Formula; Case; Method; Remark; Fermi contact term of the ¹¹⁹Sn hyperfine interaction [MHz]; ¹¹⁹Sn dipolar hyperfine coupling T (A∥ = a_iso + 2T) [MHz]
tetragonal rutile SnO2; Cd-for-Sn substitution (CdSn), charge 0, spin 1, about D2h symmetry, nucleus: Sn with 6 O at 2.06 Å, 3.72 Å from the atom with the most spin, mean of 4 alike; DD-PBE0 on HSE06 geometries; the isotropic part lacks core polarization; 9.20; -0.25